Computed values

Task: estimate the r²SCAN result for the (001) face of triclinic Cu5 O10 P2 (P1̄, no. 2) (top layer 2 O, then Cu).
Answer: theoretical surface bandgap E_g 1.07 eV

Q: What does r2SCAN+rVV10 give for the (011) face of monoclinic C₈H₈Cu₂N₈ (P2₁/c, no. 14) (top layer Cu (out of Cu₂C₂N), then C, N, N₂H, H, CuC₂N (out of Cu₂C₂N) and N)?
A: The theoretical surface bandgap E_g is 2.63 eV.

Q: What does r²SCAN give for the (001) face of monoclinic Cs1 Nd1 O12 P4 (P2₁, no. 4) (top layer O, then P and O) (remark: 4f levels left out)?
A: The theoretical surface bandgap E_g is 5.62 eV.

Task: estimate the r2SCAN+U result for the (10-2) surface of CaMnF5 (C2/c) (ending in F over CaMnF3).
Answer: theoretical surface bandgap E_g 1.79 eV

Task: estimate the r2SCAN+rVV10 result for the (010) face of orthorhombic Bi1 In1 Se5 Sr2 (Cmc2₁, no. 36) (top layer Se, then Se).
Answer: theoretical surface bandgap E_g 1.13 eV

Q: What does r2SCAN+rVV10 give for the (001) surface of BaAuScTe3 (P21/m) (ending in Te over Te and Sc)?
A: The theoretical surface bandgap E_g is 0.31 eV.

Task: estimate the r2SCAN+U result for the (100) face of liebenbergite (Ni₂SiO₄) (top layer Ni, then 2 O).
Answer: theoretical surface bandgap E_g 2.57 eV

Task: estimate the r2SCAN+U result for the (100) surface of PdCrSbO6 (P42nm) (ending in 3 O over PdCrSb).
Answer: theoretical surface bandgap E_g 0.80 eV

Task: estimate the r²SCAN result for the (010) face of orthorhombic In1 O4 Ta1 (Pnc2, no. 30) (top layer O, then O).
Answer: theoretical surface bandgap E_g 2.61 eV

Task: estimate the r²SCAN result for the (100) face of orthorhombic Cu2 O5 Y2 (Pnma, no. 62) (top layer CuO₂, then CuO₂ and Y₄O₂).
Answer: theoretical surface bandgap E_g 0.76 eV

Q: What does r2SCAN+rVV10 give for the (110) face of orthorhombic O7 S1 Te2 (Pmn2₁, no. 31) (top layer 2 O, then O)?
A: The theoretical surface bandgap E_g is 3.82 eV.

Q: What does r2SCAN+rVV10 give for the (010) face of monoclinic C₄H₁₄CdCl₄N₂ (P2₁/c, no. 14) (top layer Cl, then H)?
A: The theoretical surface bandgap E_g is 4.12 eV.

Q: What does r²SCAN give for the (11-1) surface of CaCuP4O12 (C2/c) (ending in O (out of PO) over half a plane of P, 3 O, P (out of PO) and O)?
A: The theoretical surface bandgap E_g is 0.80 eV.

Q: What does r²SCAN give for the (010) surface of Ag3(NO3)2(N3) (Cmc21) (ending in N over NO4)?
A: The theoretical surface bandgap E_g is 2.07 eV.

Q: What does r2SCAN+rVV10 give for the (110) face of cubic I6 Pt1 Rb2 (Fm3̄m, no. 225) (top layer 2 I, then Rb₂PtI₂)?
A: The theoretical surface bandgap E_g is 0.45 eV.

Task: estimate the r2SCAN+rVV10 result for the (102) surface of MgBeTe2 (I-42d) (ending in Te over Mg2Be2Te2).
Answer: theoretical surface bandgap E_g 2.47 eV

Task: estimate the r2SCAN+U result for the (0001) surface of CsV(SO4)2 (P-3) (ending in half a plane of Cs over O).
Answer: theoretical surface bandgap E_g 1.57 eV

Q: What does r²SCAN give for the (111) surface of α-RuP4 (P21/c) (ending in P over 2 P, P and 2 Ru)?
A: The theoretical surface bandgap E_g is 0.14 eV.

Q: What does r²SCAN give for the (010) face of monoclinic K1 O12 P4 Sm1 (C2/c, no. 15) (top layer 2 O, then 2 O) (remark: 4f levels left out)?
A: The theoretical surface bandgap E_g is 5.73 eV.

Task: estimate the r²SCAN result for the (010) face of orthorhombic Al1 Ga2 N3 (Imm2, no. 44) (top layer GaN, then AlN).
Answer: theoretical surface bandgap E_g 2.61 eV

Task: estimate the r²SCAN result for the (210) surface of Sr3NF3 (Pm-3m) (ending in half a plane of SrF2 over Sr2NF).
Answer: theoretical surface bandgap E_g 0.78 eV

Q: What does r²SCAN give for the (111) face of cubic N4 Ta2 Zn1 (Fd3̄m, no. 227) (top layer half a layer of Ta, then Zn)?
A: The theoretical surface bandgap E_g is 0.22 eV.

Q: What does r²SCAN give for the (101̄4) face of rhombohedral As1 La1 O1 Zn1 (R3̄m, no. 166) (top layer ZnO, then LaAs)?
A: The theoretical surface bandgap E_g is 1.25 eV.

Task: estimate the r²SCAN result for the (110) face of Aurivillius-phase BaBi₂Nb₂O₉ (top layer half a layer of O, then BaBi₂Nb₂O₃).
Answer: theoretical surface bandgap E_g 1.90 eV

Task: estimate the r²SCAN result for the (210) face of orthorhombic Lu2 O5 Ti1 (Pnma, no. 62) (top layer 4 O, then O).
Answer: theoretical surface bandgap E_g 3.66 eV

Q: What does r2SCAN+rVV10 give for the (210) surface of rock-salt BaTe (Fm-3m) (ending in BaTe over BaTe)?
A: The theoretical surface bandgap E_g is 1.91 eV.

Task: estimate the r²SCAN result for the (100) surface of Ba3Bi2O6 (I4/mmm) (ending in Ba3Bi2O6 over Ba3Bi2O6).
Answer: theoretical surface bandgap E_g 0.72 eV

Task: estimate the r²SCAN result for the (100) face of β-BaCu₄S₃ (top layer BaCu₄S₃, then BaCu₄S₃).
Answer: theoretical surface bandgap E_g 0.19 eV

Task: estimate the r2SCAN+U result for the (011̄2) face of rhombohedral As2 Ni2 O8 Sr1 (R3̄, no. 148) (top layer O, then Ni).
Answer: theoretical surface bandgap E_g 3.08 eV

Q: What does r2SCAN+rVV10 give for the (101) face of monoclinic ordered GeTe₀.₈Se₀.₂ (C2/m, no. 12) (top layer Ge₅Te₄Se, then Ge₅Te₄Se)?
A: The theoretical surface bandgap E_g is 0.13 eV.

Q: What does r²SCAN give for the (111) face of triclinic Gd4 Hf3 O12 (P1̄, no. 2) (top layer O, then O and O)?
A: The theoretical surface bandgap E_g is 4.30 eV.

Task: estimate the r²SCAN result for the (10-11) surface of Sr5V3O13 (P63/m) (ending in half a plane of O over half a plane of Sr, O, half a plane of O and SrVO).
Answer: theoretical surface bandgap E_g 1.65 eV